First-principles data

surface-hydroxylated α-Al2O3(0001) with bridge-bonded OH at an areal density of 15.3 nm⁻², band of the antisymmetric Al-O stretch of OH bonded to two Al (mixed with the bend of OH bonded to two Al; one mode per cell) at the reacting site before the step O-H* + (O)2HfCl2* → (O)3HfCl* + HCl (earlier: HfCl4 binds at O-H and loses Cl as HCl, then the grafted group loses Cl as HCl to another O-H), 1.4 nm² per periodic cell by PBEsol (remark: such values missed their lab check in r2SCAN+rVV10; less sure, as it couples to atoms that were held) → harmonic vibrational frequency 601 cm-1
HfZrO4 (Pc), La on Zr's site next to Ti on Hf's site, polar orthorhombic phase, Hf and Zr in alternate (001) planes, charge 0, spin 1/2, about C1 symmetry, nucleus: Hf with 7 O at 2.01 to 2.32 Å, 2.14 Å from the atom with the most spin by r²SCAN on HSE06 geometries (remark: a lower, rearranged state exists; the isotropic part lacks core polarization) → isotropic component of the ¹⁷⁷Hf hyperfine tensor -5.56 MHz, ¹⁷⁷Hf anisotropic hyperfine parameter b (A∥ = a + 2b) 2.20 MHz
one P atom on suspended monolayer hexagonal BN with a tetravacancy of one N and its three bonded neighbours by r²SCAN+rVV10 (remark: barely checked against measurements; bonds of the sheet break open) → energy relative to an adatom on the pristine sheet, at its deepest site -8.32 eV
gaseous SiF2(NHtBu), name: (tert-butylamido)difluorosilicon by G0W0@ωB97X-D3(BJ)//ωB97X-D3(BJ) (remark: not checked against measurements) → binding energy of occupied level 13 counted down from the HOMO, degenerate levels counted once 15.5 eV, binding energy of occupied level 14 counted down from the HOMO, degenerate levels counted once 15.8 eV, binding energy of occupied level 15 counted down from the HOMO, degenerate levels counted once 15.9 eV, binding energy of occupied level 16 counted down from the HOMO, degenerate levels counted once 16.2 eV, binding energy of occupied level 17 counted down from the HOMO, degenerate levels counted once 16.6 eV, binding energy of occupied level 18 counted down from the HOMO, degenerate levels counted once 16.6 eV
h-BN (P63/mmc, No. 194), Mg on the B site paired with antisite N on the B sublattice, at the measured lattice, charge 0, spin 1/2, about C1 symmetry, nucleus: B with 3 N at 1.44 to 1.47 Å, 2.46 Å from the atom with the most spin by HSE06 (remark: in a test radical the isotropic part was over 25% off the all-electron value) → principal ¹¹B hyperfine coupling constant of smallest magnitude -1.58 MHz, intermediate-magnitude principal value of the ¹¹B hyperfine tensor 3.04 MHz, principal ¹¹B hyperfine coupling constant with the largest absolute value -5.79 MHz, core-polarization contribution to the ¹¹B isotropic hyperfine coupling constant -3.09 MHz
Ru(10-10) with a terrace F coverage of 4.4 nm⁻², etch step *RuO3 + *F → RuO3F(g) (the Ru is an adatom, and takes F from the terrace), 0.92 nm² slab cell by transition-state theory on r²SCAN+rVV10 (remark: not checked against measurements; its electronic state is in doubt; r2SCAN+rVV10's magnetism here may be an artefact; the products lie above the transition state; the saddle may be that of another motion) → lg(k/s⁻¹) for passage over the barrier at 25 °C 9.2, lg(k/s⁻¹) for passage over the barrier at 250 °C 10.7, lg(k/s⁻¹) for passage over the barrier at 600 °C 11.5
ordered inverse spinel SnZn2O4 (P4122, No. 91), Re on the Zn site, lattice site of multiplicity 4 and Wyckoff letter a, bonded to 6 O, bond lengths averaging 2.13 Å by r2SCAN (remark: the spin is unsure) → number of singly occupied orbitals in the +4 charge state 1, number of singly occupied orbitals in the +3 charge state 2, number of singly occupied orbitals in the +2 charge state 3, Re site-projected magnetic moment inside the PAW augmentation sphere, defect charge +4 0.82 μB, Re site-projected magnetic moment inside the PAW augmentation sphere, defect charge +3 1.64 μB, Re site-projected magnetic moment inside the PAW augmentation sphere, defect charge +2 2.51 μB
amorphous InGaZnO_x (In/Ga/Zn molar ratio 2/3/1), O atom (bonded to 1 In and 2 Zn at 1.90 to 2.07 Å), quenched structure 8, no defects by r²SCAN with semicore states (remark: such values missed their lab check; a learned potential made the glass) → C_Q(¹⁷O) 5.71 MHz
Si(100)-(2×1), with one NH2 and one H on each dimer, and every NH2 on the same side of the row, N atom (in N2, which has no bond to the surface; bonded to N; one of 2 alike) of reacted N2O (split into N2 (with no bond to the surface) and O (on Si)), coverage 0.85 per nm² by HSE06 ΔSCF on r²SCAN+rVV10 geometries (remark: other products may be lower; less sure, as electrons probably drifted into a level that the hole pulls down; a charge-transfer final state, so the main line may lie higher) → E_B(N 1s) (adsorbate-free surface E_vac = 0, calibrated to one experimental line) 406.05 eV
CH3CH2OH* on CH2CHCH2-precovered Rh(111), 3.0 CH2CHCH2 nm⁻², slab cell with a surface area of 1.01 nm² by r²SCAN+rVV10//rev-vdW-DF2 (remark: the same calculation in rev-vdW-DF2 missed its lab check on clean surfaces; the slab's lower magnetic state isn't used; it binds differently on the clean surface) → ΔE_ads relative to the clean surface (positive = weaker adsorption) 0.22 eV
OH-terminated m-ZrO2(-111) (4.5 bridging OH nm⁻²), N atom (bonded to 2 H and C, and to Zr of the surface; donating an H bond to O) of intact adsorbed (3-aminopropyl)triethoxysilane, adsorbate coverage of 0.75 per nm² by r²SCAN ΔSCF on r²SCAN+rVV10 geometries (remark: not checked against measurements; a bond of the surface opens) → core-level N 1s binding-energy shift (relative to N bonded to 2 H and C in gaseous APTES) -0.53 eV, initial-state part of the N 1s shift (relative to N bonded to 2 H and C in gaseous APTES) 1.14 eV, final-state (screening) part of the N 1s shift (relative to N bonded to 2 H and C in gaseous APTES) -1.67 eV
an O vacancy with added Se near the interface of amorphous SiO2 on amorphous InGaZnO4, 1.3 Å into the amorphous InGaZnO4 from interface 1 by HISS (remark: one site in one model; a metastable level in HSE06; includes a wider rearrangement of the stack; the same calculation in HSE06 missed its lab check) → (+3/+2) charge transition level above the VBM of amorphous InGaZnO4 1.72 eV, (+1/0) charge transition level above the VBM of amorphous InGaZnO4 2.27 eV
HfO2 (polar orthorhombic Pca2₁) doped with La on 12.5% of the cation sublattice and charge-balanced by vacancies on 3.12% of O sites, (111) epitaxial film, biaxial strain of 0%, alloy modelled by one Hf28La4O62 SQS, spatially uniform switching by oxygen transit through the metal planes, via Pbcm by r²SCAN+rVV10 (remark: includes an atom's hop to another site) → cell volume per cation at the saddle point 34.27 Å3, theoretical VBM–CBM gap (at the transition state) 3.56 eV
amorphous In-Ga-Zn oxide (In:Ga:Zn = 1:1:2), O atom (neighbours In at 2.12 Å (which has 4 O), In at 2.16 Å (5 O), In at 2.32 Å (5 O), In at 2.40 Å (6 O); 2.87 Å from the defect) at an O vacancy with one H 4.3 Å away (charge 0; as H on metal; the missing O was bonded to 2 In and 2 Zn; the metals nearest to the vacant site are Zn at 1.9 Å, In at 2.1 Å, Zn at 2.2 Å, Zn at 2.6 Å and Zn at 3.2 Å) by HSE06 on r²SCAN geometries (remark: not checked against measurements; a learned potential made the glass; it may ionize in a larger cell; this form is never the stable one in HSE06) → isotropic component of the ¹⁷O hyperfine tensor -51.3 MHz, ¹⁷O hyperfine principal value (smallest in magnitude) -43.3 MHz, principal ¹⁷O HFCC (middle in magnitude) -43.4 MHz, largest-magnitude principal component of the oxygen-17 hyperfine interaction -67.3 MHz
α-quartz SiO2(10-10) with 7.6 vicinal silanols per nm², etch step (*O)3SiF + HF(g) + HF(g) → (*O)2SiF2 + *OH + HF(g) (HF breaking the Si-O back bond, with a second HF as the proton's relay), 1.31 nm² cell by r²SCAN+rVV10 (remark: the reference surface relaxed to a lower form) → Si-F distance at the transition state (a bond that the reaction forms) 1.99 Å, F-H distance at the transition state (a bond that the reaction forms) 1.23 Å, O-H distance at the transition state (a bond that the reaction forms) 1.14 Å, F-H distance at the TS (shorter of the two bonds cleaved) 1.07 angstrom, F-H bond length at the saddle point, longer of two broken bonds 1.24 angstrom, scissile Si–O bond length in the transition structure 1.78 angstrom
reaction NiCp(NO)* → Ni(cyclo[CCHCHCHCH])(NO)* + H* on Si-terminated NiSi2(111) precovered with 15.6 Ni per nm², slab cell with a surface area of 1.15 nm² by harmonic transition-state theory on r²SCAN+rVV10//rev-vdW-DF2 (remark: the same calculation in rev-vdW-DF2 missed its lab check on clean surfaces' barriers; may be too fast, as any rise to the separated fragments isn't counted) → log10 k_fwd (s⁻¹) at 200 °C 7.0, log10 k_fwd (s⁻¹) at 300 °C 8.1, log10 k_fwd (s⁻¹) at 400 °C 8.9, log10 of the reactive uptake coefficient per gas-surface collision at T = 300 °C 0.0
gaseous Ta(O)H, name: hydridooxotantalum by binary-encounter-Bethe (BEB) theory on G0W0 levels//ωB97X-D3(BJ) (remark: not checked against measurements; a ground state's spin is unsure) → total electron-impact ionization cross section at 8 eV 0.0187 Å², total electron-impact ionization cross section at 10 eV 0.496 Å², total electron-impact ionization cross section at 12 eV 1.03 Å², total electron-impact ionization cross section at 15 eV 2.41 Å², total electron-impact ionization cross section at 20 eV 4.26 Å², total electron-impact ionization cross section at 30 eV 6.31 Å²
individual Cl atom on the (111) surface of Au by transition-state theory on RPBE with r²SCAN+rVV10's prefactor (remark: the same calculation in r2SCAN+rVV10 missed its lab check on barriers; only a scale, as the barrier is under 3 kT) → rate constant k_hop(25 °C) per path, easiest direction 4e+11 s⁻¹, rate constant k_hop(100 °C) per path, easiest direction 5.6e+11 s⁻¹, rate constant k_hop(250 °C) per path, easiest direction 8e+11 s⁻¹, rate constant k_hop(400 °C) per path, easiest direction 9.8e+11 s⁻¹
a-Si3N4 with 4.3 NH2/nm² and 4.3 NH/nm², C atom (in a molecule with no bond to the surface; bonded to 3 H and Si; one of 3 alike) of intact adsorbed SiMe3(NMe2), adsorbate coverage of 0.86 per nm² by HSE06 ΔSCF on r²SCAN+rVV10 geometries (remark: its lab check passed, but had no case like this; one small patch, and a learned potential made the glass; the surface is metastable, as it has a lower form) → E_B(C 1s) (adsorbate-free surface E_vac = 0, calibrated to one experimental line) 288.95 eV
m-HfO2, Mg on the Hf site paired with Ti on the Hf site, most stable configuration of each charge state by r2SCAN (remark: not checked against measurements) → defect relaxation volume for q = 0 -5.0 Å3, rate of change of formation energy with (001) in-plane biaxial tensile strain at charge 0 131 meV/%, ∂E_form/∂ε for [100] uniaxial loading with free lateral relaxation, tensile strain positive, charge 0 21 meV/%
HfN (Fm-3m, No. 225), Ca on the Hf site by r2SCAN → q_Bader(Ca) 1.32 e, Ca site moment, m(Ca) 0 μB, relaxation volume 3.4 Å3, shortest calcium-nitrogen distance 2.34 angstrom
Y2O3 (bixbyite), (111) surface, no adsorbates, ligand transfer O* + MoF6 → O-MoF5* + F*, which hands F to a top Y atom (originally bonded to 5 O), 1.94 nm² slab cell by HSE06-D3(BJ)//r²SCAN+rVV10 (remark: not checked against measurements) → adsorption energy before reaction (negative if bound) -3.30 eV
gaseous CuF(hfac), name: fluoro(hexafluoroacetylacetonato)copper by ωB97X-D3(BJ) → center–ligand internuclear distance R(Cu–F) 1.748 angstrom, minimum Cu–O distance between central atom and ligand 1.868 angstrom, maximum Cu–O distance (central atom to ligand) 1.920 angstrom, smallest ∠(F–Cu–O) 110 degrees, ∠(F–Cu–O)_max 155 degrees, oxygen–copper–oxygen angle 95 degrees
ZrSi2 (Cmcm, No. 63), free-standing wire, 1.56 nm across and running along [001],, 42 atoms per unit cell, composition Zr14Si28 by RPBE on rescaled r²SCAN geometries (remark: not checked against measurements; partly reconstructed from the ideal cut) → energy per atom relative to the bulk crystal at 0 K 0.418 eV atom⁻¹, surface excess energy based on nominal area at 0 K 1.54 J/m2
the reactant complex of the gas-phase protolysis TaF5 + CH3CH2OH → Ta(CH3CH2O)F4 + HF, singlet by PBE0-D3(BJ)//ωB97X-D3(BJ) (remark: not checked against measurements) → ΔH_298 with respect to the isolated reactants -103.3 kJ/mol
isolated W atom dissolved in borosilicate glass (B/Si = 4/15), E_F at midgap by HSE06 on r²SCAN geometries (remark: not checked against measurements; the glass is a bond-switching model; no lower charge was tried) → q of the most stable charge state 0.00 e
shorted capacitor of polar (Pca21) Hf0.5Zr0.5O2 (001) on Ti-ended TiN(111) and under Ir(111), 8 cation planes thick, ordered alloy, rock-salt TiN and fcc Ir strained to fit the film, abrupt single-domain model, polarization counted from cubic fluorite, polarized toward the top interface by r²SCAN+rVV10 (remark: the same calculation in HSE06 missed its lab check; the top electrode is strained by up to 6.9%) → Schottky barrier for electrons Φ_Bn (P away from the contact) 1.16 eV, electron barrier Φ_e at the interface with positive bound polarization charge 2.94 eV, E_F − E_V at the interface that the polarisation points away from 3.50 eV, Φ_p (P pointing toward the interface) 1.71 eV
zinc-blende InAs, Mn on the In site, defect charge -1, spin moment 5 μ_B, phonon-electron scattering not included by r²SCAN + T-matrix and Boltzmann transport (remark: this method missed its lab check on dopants that give free carriers; the defect's scattering is probably a little low; leaves out scattering by the defect's spin or reorientation; the change in the bonds probably reaches beyond the atoms calculated; the host's gap nearly or wholly closes in this functional) → phonon thermal conductivity at 300 K and a defect density of 1 × 10¹⁷ cm⁻³ 24.2 W m⁻¹ K⁻¹, phonon thermal conductivity at 300 K and a defect density of 1 × 10¹⁸ cm⁻³ 24.1 W m⁻¹ K⁻¹, phonon contribution to the thermal conductivity at 300 K with 1 × 10¹⁹ defects per cm³ 23.2 W m⁻¹ K⁻¹, lattice thermal conductivity κ_L (300 K, 1e20 defects/cm³) 18.1 W m⁻¹ K⁻¹, 300 K lattice thermal conductivity at a defect density of 1E21 cm-3 9.17 W m⁻¹ K⁻¹
amorphous InGaZnO_x (In/Ga/Zn molar ratio 2/1/3), Zn atom (bonded to 5 O; 3.46 Å from the defect) at an O vacancy (charge +2; the missing O was bonded to 2 In and 1 Zn; nearest metals In at 2.3 Å, In at 2.5 Å, Zn at 2.8 Å, Ga at 2.9 Å and Ga at 3.0 Å) by r2SCAN (remark: such values missed their lab check; a learned potential made the glass) → ⁶⁷Zn quadrupole coupling C_Q (eQV_zz/h) 17.3 MHz, EFG asymmetry parameter η 0.77
the gas-phase protolysis Ru(CH3)Cp(CO)2 + CH3CH2OH → Ru(CH3CH2O)Cp(CO)2 + CH4 by PBE0-D3(BJ)//ωB97X-D3(BJ) (remark: the same calculation in ωB97M-V missed its lab check on activation energies) → ΔH‡(298 K) relative to separated reactants on the singlet surface 195.1 kJ/mol
WSe2 (P63/mmc, No. 194), 2H structure, (10-10)[-12-10] shear strain applied, other strain components free to relax by r²SCAN+rVV10 (remark: on a coarse k-mesh that may miss the band edges) → electronic gap at the ideal-strength point (r2SCAN+rVV10) 0.88 eV
amorphous indium-gallium oxide (1:5 In:Ga), Ga atom (bonded to 5 O; 2.57 Å from the defect) at interstitial H (charge -1; as a hydroxyl; nearest metals Ga at 2.6 Å, Ga at 2.6 Å, Ga at 2.8 Å, Ga at 2.8 Å and In at 3.0 Å) by HSE06 on r²SCAN geometries (remark: such values missed their lab check; a learned potential made the glass; the structure isn't a minimum in HSE06; metals trap two of the electrons, and in HSE06 such forms are almost never as stable as charge +1; includes a lasting rearrangement of the glass) → C_Q(⁷¹Ga) 16.3 MHz